At the r²SCAN level, calcium impurity at the CSL Σ3 (111)[1-10] symmetric tilt boundary in face-centred cubic copper (one solute per 0.66 nm² of boundary area) (remark: only its sign was checked against measurements) shows a Rice-Wang change in the work of separation per solute atom (negative if embrittling) (solute at its most stable site on either fracture surface) of -2.50 eV and a change in the work of separation per area (solute at its most stable site on either fracture surface) of -0.60 J/m².
At the r2SCAN on HSE06 geometries level, the complex formed by a silicon substitutional on germanium and a hafnium substitutional on germanium in α-quartz GeO2 (charge +1, spin 1/2, about C1 symmetry, nucleus: Ge with 4 O at 1.73 to 1.76 Å, 3.48 Å from the atom with the most spin) (remark: HSE06, which gave the structure, may spread the hole too far; the isotropic part lacks core polarization) shows an isotropic ⁷³Ge hyperfine coupling a of 3.74 MHz and an axial ⁷³Ge hyperfine coupling b (A∥ = a + 2b) of -0.10 MHz.
According to r2SCAN on HSE06 geometries, the complex formed by a tungsten substitutional on hafnium and a fluorine substitutional on oxygen in HfZrO4 (Pc) (polar orthorhombic phase, Hf and Zr in alternate (001) planes, charge +1, spin 1, on the O site with 2 Hf and 1 Zr at a mean 2.11 Å, about C1 symmetry, nucleus: O with 1 W at 2.07 Å, 2 Zr at 2.14 to 2.26 Å and 1 Hf at 2.24 Å, 2.07 Å from the atom with the most spin) has a quadrupole coupling eQVzz/h of ¹⁷O of -2.57 MHz and a net spin on the atom (in its Voronoi cell) of 0.066 electrons.
At the optB88-vdW//rev-vdW-DF2 level, the carbon-depositing step CC(O)CHC(O)O* → OC(O)CHCO* + C* on the (100) face of rhodium (remark: the same calculation in rev-vdW-DF2 missed its lab check) shows an activation barrier from the adsorbed reactant of 0.95 eV.
According to r²SCAN, interstitial C next to a vacancy of Ru in RuSi (Pm-3m) has a relaxation volume (216-site supercell) of 4.6 Å³, a distance from the defect atom to the nearest Si atom of 1.76 Å, a distance from the C defect atom to the center of the vacant site of 2.07 Å and a Bader charge of the C defect atom of -2.07 e.
At the HSE06 level, As on Hf's site in monoclinic HfO2 (P21/c) (charge +1) shows a distance from As to O (the 4th nearest O) of 1.86 Å, a stretching force constant between As and O (the 4th nearest O) of 6.0 eV/Å², a distance from As to O (the 5th nearest O) of 1.90 Å, a stretching force constant between As and O (the 5th nearest O) of 4.1 eV/Å², a distance from As to O (the 6th nearest O) of 2.07 Å and a stretching force constant between As and O (the 6th nearest O) of -4.4 eV/Å².
According to LAK on r2SCAN geometries, an O atom (bonded to 1 In and 2 Ga; 3.25 Å from the defect) at an O vacancy (charge +2; the missing O was bonded to 2 In and 1 Ga; nearest metals In at 2.3 Å, Ga at 2.7 Å, In at 2.8 Å, Ga at 3.1 Å and Ga at 3.3 Å) in a-In–Ga–Zn–O with cation ratio In:Ga:Zn = 1:4:1 (remark: such values missed their lab check; a learned potential made the glass) has a quadrupole coupling C_Q of ¹⁷O of 4.85 MHz.
According to G0W0@ωB97X-D3(BJ)//ωB97X-D3(BJ), gaseous BCpMe2 (name: (cyclopentadienyl)dimethylborane) (remark: not checked against measurements) has a binding energy of occupied level 14 (counted from the highest, with levels of like energy grouped) of 22.0 eV, a binding energy of occupied level 15 (counted from the highest, with levels of like energy grouped) of 22.5 eV, a binding energy of occupied level 16 (counted from the highest, with levels of like energy grouped) of 23.0 eV and a binding energy of occupied level 17 (counted from the highest, with levels of like energy grouped) of 26.5 eV.